DFT results

monoclinic Hf2ZrS2Se4 [Cm], 2D form, 2 layers by rev-vdW-DF2 -> E_vac − E_VBM 5.85 eV